Compound	Symmetry	Theory	Result
tetragonal SrPbBi2TiNb2O12	I4mm	r2SCAN	average atomic basin volume of strontium from Bader analysis 15.4 Å3; average atomic basin volume of lead from Bader analysis 18.6 Å3; average atomic basin volume of bismuth from Bader analysis 18.9 Å3; average atomic basin volume of titanium from Bader analysis 6.7 Å3; average atomic basin volume of niobium from Bader analysis 8.8 Å3; average atomic basin volume of oxygen from Bader analysis 12.7 Å3
tetragonal BaCu2O2	I4_1/amd	r2SCAN	ΔE(VB1–VB2) 0.07 eV